Simulation summary

Within r²SCAN, CdHgZn$_{5}$Te$_{7}$ (R3m, rhombohedral) is found to have an electron effective mass m* of 0.09 m_0.
Within HSE12, Mg4Hg2Se4TeS (Cm) is found to have an electron effective mass m* of 0.16 m_0.
Within GGA-PBEsol, Ba$_{4}$H$_{4}$ICl$_{3}$ (I4mm, tetragonal) is found to have an electron effective mass m* of 0.53 m_0.
Within LAK, CsPbSb (P6$_{3}$mc, hexagonal) is found to have an electron effective mass m* of 0.37 m_0.
Within WC, AgAlGeSeS3 (P1) is found to have an electron effective mass m* of 0.57 m_0.
Within r²SCAN, Ge$_{3}$S$_{2}$Te (P$\bar{3}$m1, trigonal) (remark: doubtful: the gap is so narrow that the bands may be inverted) is found to have an electron effective mass m* of 0.08 m_0.
Within rVV10, CdSn$_{2}$I$_{3}$Br$_{3}$ (Cm, monoclinic) is found to have an electron effective mass m* of 0.39 m_0.
ScSn$_{2}$NbO$_{6}$ (Amm2, orthorhombic) was studied in GGA-PBEsol (remark: doubtful), where its electron effective mass m* equals 0.38 m_0.